Simulation summary

[DFT-HSE06] gamma-Li₃PO₄, (210) slab, top layer Li, then O and Li, from the bulk band edges: ionisation energy = 7.2 eV
[r²SCAN+rVV10] Mo₀.₉₅Zr₀.₀₅S₂ (R3m), random substitutional alloy: E_form = -1.0 eV/atom
[DFT-HSE06] alpha-YSF (P4/nmm), S vacancy (remark: further charges may be stable): double donor level (2+/+) above E_v = 2.19 eV, double donor level (2+/+) below E_c = 0.09 eV, donor level (+/0) above E_v = 2.26 eV, donor level (+/0) below E_c = 0.02 eV
[r²SCAN with HSE06 band edges] Zn₄P₆N₁₂S (I-43m), Nᵢ defect (remark: further charges may be stable): donor level (+/0) above E_v = 1.81 eV, donor level (+/0) below E_c = 4.02 eV, acceptor level (0/-) above E_v = 3.15 eV, acceptor level (0/-) below E_c = 2.68 eV, transition level (-/3-) above E_v = 5.22 eV, transition level (-/3-) below E_c = 0.61 eV
[DFT-HSE06] LaBiSn2O7 (Fd-3m), random alloy (remark: The cell didn't keep the structure that is given, since the atoms of one kind of site moved 0.26 Å together, so its values are those of a distorted form): calculated band gap = 4.3 eV
[r²SCAN+rVV10 with HSE06 band edges] Sr2MgBiSb (Cmc21), O on Sb's site: donor level (+/0) above E_v = 0.69 eV, donor level (+/0) below E_c = 0.49 eV, acceptor level (0/-) above E_v = 1.11 eV, acceptor level (0/-) below E_c = 0.07 eV
[DFT-HSE06] Ta₂Co₂AlSb (I-42d), (110) slab, top layer Ta₂Co₂AlSb, then Ta₂Co₂AlSb, from the bulk band edges: EA = 3.5 eV
[r²SCAN with HSE06 band edges] Li₂HfO₃ (C2/c), Va_Li defect, Wyckoff 4e, x = 0, y = 0.92, z = 0.25 (remark: further charges may be stable): no. of unpaired electrons for defect charge +3 = 0.00, no. of unpaired electrons for defect charge 0 = 1, no. of unpaired electrons for defect charge -1 = 0.00